DFT results

La2Y3Ni2 (C2/m), (001) surface, ending in half a plane of Y over La by r2SCAN -> WF 3.0 eV
(001) Sc8RhPd2 surface (C2/m, monoclinic), top layer ScPd, then Sc by r2SCAN -> WF 3.1 eV